Simulation summary

Task: estimate the SevenNet-l3i5 (machine-learned potential) result for trigonal barium niobium titanium oxide Ba<sub>3</sub>Nb<sub>2</sub>TiO<sub>9</sub> (P-3m1, #164).
Answer: elastic constant C44 82.16 GPa, highest zone-centre vibration of the computed cell 565.5 cm⁻¹, Poisson's ratio (Hill average) 0.281, longitudinal speed of sound in a polycrystal 6.443 km/s, transverse speed of sound in a polycrystal 3.556 km/s and elastic Debye temperature 490.1 K

Task: estimate the EAM (force field) result for Zr5Fe4Co (P4/mmm).
Answer: elastic constant C44 86.04 GPa, Poisson's ratio (Hill average) 0.333, longitudinal speed of sound in a polycrystal 5.200 km/s, transverse speed of sound in a polycrystal 2.602 km/s and elastic Debye temperature 346.8 K

Q: What does GGA-PBEsol give for CdHgSSe (P3m1)?
A: The elastic constant C44 is 12.74 GPa, the Poisson's ratio (Hill average) is 0.376, the longitudinal speed of sound in a polycrystal is 3.394 km/s, the transverse speed of sound in a polycrystal is 1.511 km/s and the elastic Debye temperature is 169.5 K.

Q: What does MACE-MPA-0 (machine-learned potential) give for tetragonal intermetallic V<sub>7</sub>Co (I4/mmm, #139)?
A: The elastic constant C44 is 45.78 GPa, the Poisson's ratio (Hill average) is 0.378, the longitudinal speed of sound in a polycrystal is 6.457 km/s, the transverse speed of sound in a polycrystal is 2.857 km/s and the elastic Debye temperature is 408.6 K.

Task: estimate the MACE-MPA-0 (machine-learned potential) result for tetragonal intermetallic CoPtNi<sub>3</sub> (I4mm, #107).
Answer: elastic constant C44 122.3 GPa, Poisson's ratio (Hill average) 0.310, longitudinal speed of sound in a polycrystal 5.374 km/s, transverse speed of sound in a polycrystal 2.822 km/s and elastic Debye temperature 408.9 K

Task: estimate the MACE-MPA-0+D3(BJ) (machine-learned potential) result for trigonal manganese(II) fluorosulfate (MnS<sub>2</sub>O<sub>6</sub>F<sub>2</sub>) (P-3, #147).
Answer: elastic constant C44 9.25 GPa and Poisson's ratio (Hill average) 0.227

Q: What does GGA-PBEsol give for rhombohedral CdGaSbTe (R3m, #160)?
A: The elastic constant C44 is 18.65 GPa, the Poisson's ratio (Hill average) is 0.297, the longitudinal speed of sound in a polycrystal is 3.596 km/s, the transverse speed of sound in a polycrystal is 1.932 km/s and the elastic Debye temperature is 203.9 K.

Q: What does PET-OMat-S (machine-learned potential) give for tetragonal Cs<sub>2</sub>GeCl<sub>5</sub>I (I4mm, #107)?
A: The elastic constant C44 is 4.86 GPa, the Poisson's ratio (Hill average) is 0.271, the longitudinal speed of sound in a polycrystal is 2.062 km/s, the transverse speed of sound in a polycrystal is 1.156 km/s and the elastic Debye temperature is 116.4 K.